formula & space group & method & formation energy [eV atom⁻¹] \\
\hline
LuScVFe$_{3}$ & #186 & r2SCAN meta-GGA & -0.08 \\